At the DFT (r2SCAN) level, MgRuB in Cmcm shows a mean Mg Bader volume of 5.8 Å³, a mean Ru Bader volume of 21.4 Å³ and a mean B Bader volume of 11.6 Å³. At the DFT (r2SCAN) level, Ti$_2$RhAl in F-43m shows a mean Ti Bader volume of 11.5 Å³, a mean Rh Bader volume of 26.1 Å³ and a mean Al Bader volume of 11.5 Å³. At the DFT (r2SCAN) level, BaScF6 in R-3m shows a mean Ba Bader volume of 23.0 Å³, a mean Sc Bader volume of 8.1 Å³ and a mean F Bader volume of 14.9 Å³. According to r²SCAN+rVV10, C$_{14}$H$_{32}$B$_2$CoO$_{18}$ in P-1 has a mean Co Bader volume of 9.2 Å³, a mean H Bader volume of 2.9 Å³, a mean B Bader volume of 1.9 Å³, a mean C Bader volume of 10.2 Å³ and a mean O Bader volume of 17.3 Å³. At the DFT (r2SCAN) level, Hf$_2$Ni$_2$GaSb in I-42d shows a mean Hf Bader volume of 14.6 Å³, a mean Ni Bader volume of 16.6 Å³, a mean Ga Bader volume of 18.7 Å³ and a mean Sb Bader volume of 24.7 Å³. According to DFT (r2SCAN), Y$_2$Ni$_4$ZnAs$_3$ in P-4m2 has a mean Y Bader volume of 14.8 Å³, a mean Ni Bader volume of 13.6 Å³, a mean Zn Bader volume of 13.7 Å³ and a mean As Bader volume of 19.2 Å³. According to DFT (r2SCAN), Sr$_{11}$Zn$_4$In$_9$ in Cmmm has a mean Sr Bader volume of 21.7 Å³, a mean Zn Bader volume of 29.0 Å³ and a mean In Bader volume of 42.6 Å³. According to DFT (r2SCAN), Sc$_3$CoZn in Fmmm has a mean Sc Bader volume of 13.0 Å³, a mean Co Bader volume of 26.1 Å³ and a mean Zn Bader volume of 27.4 Å³. According to DFT (r2SCAN), Ag$_3$SbSe$_3$ in P2$_1$/c has a mean Ag Bader volume of 20.7 Å³, a mean Sb Bader volume of 26.7 Å³ and a mean Se Bader volume of 27.9 Å³. According to DFT (r2SCAN), hexagonal Ta₄InSiC₂ in P6̄m2 has a mean Ta Bader volume of 13.6 Å³, a mean In Bader volume of 22.1 Å³, a mean Si Bader volume of 17.7 Å³ and a mean C Bader volume of 11.3 Å³. At the r²SCAN+U level, LaNp$_2$O$_6$ in P-1 shows a mean La Bader volume of 17.6 Å³, a mean Np Bader volume of 15.2 Å³ and a mean O Bader volume of 12.7 Å³. According to DFT (r2SCAN), Sc$_2$AuAl$_3$ in Pmm2 has a mean Sc Bader volume of 11.9 Å³, a mean Au Bader volume of 30.9 Å³ and a mean Al Bader volume of 18.6 Å³. According to DFT (r2SCAN), Mg$_2$NbPt$_3$Bi$_3$ in Cc has a mean Mg Bader volume of 6.5 Å³, a mean Nb Bader volume of 16.0 Å³, a mean Pt Bader volume of 28.7 Å³ and a mean Bi Bader volume of 28.3 Å³. According to r²SCAN+rVV10, CaLaAsS in R3m has a mean Ca Bader volume of 14.2 Å³, a mean La Bader volume of 22.1 Å³, a mean As Bader volume of 37.0 Å³ and a mean S Bader volume of 33.1 Å³. According to DFT (r2SCAN), Y$_3$Rh$_2$AgIn$_3$ in P-62m has a mean Y Bader volume of 15.9 Å³, a mean Rh Bader volume of 26.9 Å³, a mean Ag Bader volume of 22.5 Å³ and a mean In Bader volume of 24.0 Å³. At the DFT (r2SCAN) level, Sc$_3$Pt$_2$Ga in P4/mmm shows a mean Sc Bader volume of 10.7 Å³, a mean Pt Bader volume of 26.2 Å³ and a mean Ga Bader volume of 23.6 Å³. According to DFT (r2SCAN), LiNbTe3O12 in P2 has a mean Li Bader volume of 3.4 Å³, a mean Nb Bader volume of 9.1 Å³, a mean Te Bader volume of 8.6 Å³ and a mean O Bader volume of 14.7 Å³. According to DFT (r2SCAN), La$_3$Ag$_4$Sn$_2$ in C2/m has a mean La Bader volume of 24.0 Å³, a mean Ag Bader volume of 25.6 Å³ and a mean Sn Bader volume of 31.8 Å³. According to DFT (r2SCAN), Fe2Pd3Pt in Cmcm has a mean Fe Bader volume of 10.4 Å³, a mean Pd Bader volume of 15.6 Å³ and a mean Pt Bader volume of 18.1 Å³. At the DFT (r2SCAN) level, AgSbO$_3$ in Fd-3m shows a mean Ag Bader volume of 21.3 Å³, a mean Sb Bader volume of 8.8 Å³ and a mean O Bader volume of 12.7 Å³. At the DFT (r2SCAN) level, LaCoSb in Cmcm shows a mean La Bader volume of 23.5 Å³, a mean Co Bader volume of 18.9 Å³ and a mean Sb Bader volume of 31.2 Å³. At the DFT (r2SCAN) level, La$_2$MoO$_6$ in I4$_1$/acd shows a mean La Bader volume of 18.5 Å³, a mean Mo Bader volume of 9.9 Å³ and a mean O Bader volume of 14.7 Å³. According to r²SCAN+U+rVV10, Ra$_2$CuBr$_6$ in P2$_1$/c has a mean Ra Bader volume of 30.7 Å³, a mean Cu Bader volume of 12.3 Å³ and a mean Br Bader volume of 37.2 Å³. At the r²SCAN+rVV10 level, LaCuCl$_4$ in I4$_1$/amd shows a mean La Bader volume of 20.1 Å³, a mean Cu Bader volume of 15.1 Å³ and a mean Cl Bader volume of 31.3 Å³. According to r²SCAN+rVV10, Ba$_4$NBr$_3$ in Pmn2$_1$ has a mean Ba Bader volume of 34.6 Å³, a mean N Bader volume of 25.2 Å³ and a mean Br Bader volume of 43.0 Å³. According to DFT (r2SCAN), Ba12Pt2Ag5 in C2/m has a mean Ba Bader volume of 40.5 Å³, a mean Pt Bader volume of 43.6 Å³ and a mean Ag Bader volume of 57.9 Å³. At the DFT (r2SCAN) level, Sc$_3$Ag$_2$In$_3$ in P-62m shows a mean Sc Bader volume of 12.4 Å³, a mean Ag Bader volume of 25.3 Å³ and a mean In Bader volume of 27.8 Å³. According to DFT (r2SCAN), Co$_3$Pt in C2/m has a mean Co Bader volume of 10.6 Å³ and a mean Pt Bader volume of 16.8 Å³. According to r²SCAN+U, Li$_4$PbNiO$_6$ in C2 has a mean Li Bader volume of 3.0 Å³, a mean Pb Bader volume of 13.4 Å³, a mean Ni Bader volume of 6.7 Å³ and a mean O Bader volume of 13.6 Å³. According to r²SCAN+U, Ac2Cu2O5 in C2/m has a mean Cu Bader volume of 12.8 Å³, a mean Ac Bader volume of 21.2 Å³ and a mean O Bader volume of 14.0 Å³. At the r²SCAN+rVV10 level, Bi$_2$Se$_2$S in R3m shows a mean Bi Bader volume of 23.6 Å³, a mean Se Bader volume of 31.5 Å³ and a mean S Bader volume of 30.3 Å³. At the DFT (r2SCAN) level, Ba$_2$Au$_2$In in C2/c shows a mean Ba Bader volume of 28.8 Å³, a mean Au Bader volume of 31.5 Å³ and a mean In Bader volume of 32.7 Å³.